DFT results

Calculations on Rh6SrAs4 [P-6m2, no. 187] with r2SCAN meta-GGA yield a mass density of 9.58 g/cm^3, an energy relative to competing phases of 15 meV per atom, an atomization energy per atom of 4.85 eV atom⁻¹ and a DOS at the Fermi level of 0.48 per eV per atom. Calculations on InCu2Se2S [P-3m1, no. 164] with HSE06 hybrid DFT yield a mass density of 5.29 g/cm^3 and an energy relative to competing phases of 100 meV per atom.